First-principles data

Crystal & Symmetry & Functional & Real part of the dielectric function at 633 nm & Imaginary relative permittivity (2nk) at 633 nm \\
\hline
Sr3Au2Al9 & Immm & r2SCAN meta-GGA & -2.1 & 25 \\
Ba4PdAu & P4/mmm & r2SCAN meta-GGA & -4.5 & 4.1 \\
orthorhombic Pd$_2$RhSc$_4$ & Cmmm & r2SCAN meta-GGA & -5.8 & 12 \\
monoclinic Sc$_6$PN$_2$S$_3$ & C2/m & r2SCAN meta-GGA & 2.1 & 4.7 \\
tetragonal Zn$_3$AuPd$_2$ & P4/mmm & r2SCAN meta-GGA & -12 & 5.3 \\
orthorhombic GaAg$_4$Sr & Cmmm & r2SCAN meta-GGA & -13 & 10 \\
orthorhombic Pt$_2$Y$_3$Ge$_3$ & Cmcm & r2SCAN meta-GGA & 4.7 & 19 \\
tetragonal Ta$_4$BAs & P4/mcc & r2SCAN meta-GGA & 3.6 & 25 \\